Calculated properties

1. AgIn2Sn (P4/mmm, tetragonal): DFT (r2SCAN) optical reflectivity R at 450 nm 87 %, optical reflectivity R at 550 nm 88 %, optical reflectivity R at 633 nm 89 %, optical reflectivity R at 650 nm 89 %
2. Ga2Pd2SrY (P-3m1, trigonal): DFT (r2SCAN) ε′(633 nm) -6.1, ε″(633 nm) 8.0
3. Ni16Y2Zn (R3m, rhombohedral): DFT (r2SCAN) average Bader volume of Y 13.9 Å³, average Bader volume of Ni 12.2 Å³, average Bader volume of Zn 11.3 Å³
4. LaRh4Se8 (R-3m, rhombohedral): DFT (r2SCAN) average Bader charge of La 1.81 e, average Bader charge of Rh 0.35 e, average Bader charge of Se -0.40 e
5. KIn2PuBr6 (R3): r2SCAN+U average Bader volume of K 22.1 Å³, average Bader volume of In 34.3 Å³, average Bader volume of Pu 21.8 Å³, average Bader volume of Br 43.2 Å³
6. O8Rh3Sc2 (C2/m, monoclinic): DFT (r2SCAN) Sc 3d PDOS at EF (states/eV/Sc atom) 0.046, Rh 4d PDOS at EF (states/eV/Rh atom) 0.83, O 2p PDOS at EF (states/eV/O atom) 0.16
7. Mg4NiO5 (C2/m, monoclinic): r2SCAN+U m*h,b 1.4 m0, hole mass 10° off the ab-plane normal 2.5 m0, mh* (10° from a) 4.2 m0
8. Cl7Np2Tl (C2/m, monoclinic): r2SCAN+U opposite-spin valence band edge below the VBM 1.77 eV, width of the fully spin-polarized energy window above the CBM 0.62 eV
9. YTeO4F (C2/m): DFT (r2SCAN) electron effective mass me* at 3° from c 0.71 m0, electron effective mass me* along the b direction 0.74 m0, me* (3° from a*) 0.99 m0
10. H8MnNa3 (I-42m, tetragonal): DFT (r2SCAN) electron effective mass m* 1.10 m0
11. BiC2SbSc4 (P-6m2, hexagonal): DFT (r2SCAN) Vzz at the Sb nucleus -36.6 ×10²¹ V/m², Sb-site field-gradient asymmetry parameter 0.00, size of the Sb NMR quadrupolar coupling CQ 481 MHz, max. NQR freq. (Sb) 144 MHz
12. Mn4S2Se3 (C2/m, monoclinic): DFT (r2SCAN) DOS at the Fermi level 0.32 per eV per atom